Simulation summary

Compound; Space group; System; Theory; Remark; Work function [eV]; experiment
Hf3Ge2(100) surface; P4/mbm; 14.2 Å thick film; DFT-PBEsol; -; 3.95; -
TiMoN2(10-10) surface; P-3m1; 9.8 Å thick film; DFT (LDA); -; 4.51; -
ZrTiN2(11-20) surface; P-6m2; 9.1 Å thick film; DFT-PBE; -; 3.47; -
Ta2BP; -; (11-20)-oriented film, ~8 Å thick, indexed on the ordered crystal's axes; r2SCAN+SOC; -; 4.41; -
TiVSi4; F222; (110) surface, 8.1 Å film; DFT-PBEsol; -; 4.20; -
BaCu2As2; I4/mmm; (101) surface, 11.8 Å film; PBE+D3(BJ); -; 4.38; -
VCrBr6; -; 2D sheet; DFT-PBEsol; -; 5.53; -
bcc potassium metal(001) surface; -; 7.8 Å thick film; AM05; -; 2.04; K (Im-3m): work function = 2.28 eV (298 K, photoemission)
MgLiBi(110) surface; F-43m; 11.6 Å thick film; DFT-PBE; doubtful: the cells may differ in a second way, such as a distortion that only some of them made, so their differences needn't come from the stated change; 3.67; -
AuCuSn2; -; (10-10)-oriented film, thickness ~7 Å, Ga replacing the outermost Sn atoms; DFT-PBE; -; 4.15; -
PtPdGeSi(010) surface; Pmc2_1; 6.2 Å thick film; DFT (r2SCAN); -; 4.83; -
half-Heusler LuPtBi(110) surface; -; 4.7 Å thick film; optB88-vdW; -; 3.77; -
CrP; P63/mmc; (11-20) surface, 9.1 Å film; DFT-PBEsol; doubtful; 4.69; -
Sb4SeTe5(010) surface; C2/m; 6.3 Å thick film; revPBE; -; 4.58; -
TiCoSi(010) surface; Pnma; 7.3 Å thick film; DFT-PBEsol; -; 4.59; -
fluorite-type CoSi2; Fm-3m; (111) surface, 15.3 Å film; DFT (r2SCAN); -; 5.25; CoSi2 (Fm-3m): work function = 4.4 eV (approximate mid-value of reported values)
CaMg2; -; (10-10)-oriented film, thickness ~11 Å, Sr replacing the outermost Ca atoms; DFT-PBE; -; 2.87; -
Pd3Ag(100) surface; I4/mmm; 3.9 Å thick film; DFT-PBEsol; -; 5.06; -
PtPdGe2; Pmc21; (010) surface, 12.3 Å film; DFT-PBEsol; -; 4.79; -
Pt2GeSi; P21/m; (010) surface, 7.3 Å film; DFT-PBE; -; 4.69; -
tetragonal tungsten disilicide(110) surface; I4/mmm; 11.3 Å thick film; DFT-PBE; -; 4.30; WSi2 (I4/mmm): work function = 4.7 eV (approximate mid-value of reported values)
TiVO4(100) surface; Pmn2_1; 5.6 Å thick film; DFT-PBEsol; -; 4.75; -
VGeSn; Fdd2; (010) surface, 4.5 Å film; DFT-PBE; -; 4.32; -
TiAl3 (titanium trialuminide); -; (100)-oriented film, approximately 10 Å thick; RPBE; -; 4.26; -
L12 ScPd3; Pm-3m; (111) surface, 4.6 Å film; DFT-PBE; -; 4.39; -
RhCo(11-20) surface; P-6m2; 6.5 Å thick film; DFT-PBEsol; -; 4.55; -
Ti4SiPd(11-20) surface; P-6m2; 9.0 Å thick film; PW91; -; 3.71; -
Ta3Ga2; -; (100)-oriented film, thickness ~10 Å, Pb replacing the outermost Ga atoms; DFT-PBEsol; -; 4.18; -
W2Mo; C2/m; (100) surface, 14.3 Å film; DFT (r2SCAN); -; 4.00; -
PtSi4(101) surface; P4/nbm; 7.3 Å thick film; DFT-PBE; -; 4.59; -
D022 VNi3(100) surface; -; 7.0 Å thick film; DFT-PBEsol; -; 4.84; -
TiNbO4(100) surface; Cmmm; 9.9 Å thick film; DFT-PBEsol; -; 4.79; -